{"formula": "bare (010) face of beta-Ga2O3", "case": "surface Ga atom (bonded to 3 O, and to O of the adsorbate; 0.1 Å below the adsorbate-free surface's top heavy atom) beside intact adsorbed acetylacetone (enol), adsorbate coverage of 0.73 per nm²", "xc": "r2SCAN ΔSCF on r2SCAN+rVV10 geometries", "remark": "its lab check passed, but had no case like this; the surface is metastable, as it has a lower form; at best metastable, as a reacted form is lower; a bond of the surface opens", "gallium 2p3/2 core-electron binding energy shift (ΔCEBE) from the same level in the substrate [eV]": -0.25, "Ga 2p3/2 XPS shift due to initial-state effects, measured from the substrate's own peak [eV]": -0.28, "core-hole screening contribution to the Ga 2p3/2 BE shift relative to the substrate signal [eV]": 0.03}
{"formula": "bare GaN(10-10)", "case": "surface Ga atom (bonded to 3 N, and to C of the adsorbate; 0.1 Å above the adsorbate-free surface's top heavy atom) beside intact adsorbed Pt(MeCp)Me3, coverage 1.01 per nm²", "xc": "HSE06 ΔSCF on r2SCAN+rVV10 geometries", "remark": "its lab check passed, but had no case like this; partly dissociated, with a bond stretched by over 18%; at best metastable, as a reacted form is lower", "gallium 2p3/2 core-electron binding energy shift (ΔCEBE) from the same level in the substrate [eV]": -0.19}